First-principles data

According to r2SCAN+rVV10, the reaction Mo(cht)(CO)3 → Mo(cht)(CO)2* + CO (Mo(cht)(CO)3 = tricarbonyl(cycloheptatriene)molybdenum) at a full inhibitor layer of bis(dimethylamino)dimethylsilane (bound by SiMe2(NMe2)2 + H* → SiC4H12N* + C2H7N; 1.8 per nm²), less one molecule per cell, on amorphous Al2O3 with 7.2 OH per 100 Å² of surface (cell footprint 1.11 nm²) (remark: one patch of a glass that a learned potential made; the slab has a lower form) has a Bader net atomic charge of the reacting O at the saddle point of -1.38 e, a Bader net atomic charge of the reacting Mo at the saddle point of 1.51 e and a Bader net atomic charge of the reacting C at the saddle point of 1.04 e.
At the r2SCAN+rVV10 level, the reaction O-H* + AlHMe2 → O-AlMe2* + H2 (AlHMe2 = hydridodimethylaluminium) on methylated amorphous SiO2 with 2.8 × 10¹⁴ Si-CH3/cm² and 1.4 × 10¹⁴ OH/cm² (SiOCH model) (cell footprint 1.45 nm²) (remark: one patch of a glass that a learned potential made; the slab may have a lower form) shows a Bader net atomic charge of the reacting O at the saddle point of -1.56 e and a Bader net atomic charge of the reacting Al at the saddle point of 2.40 e.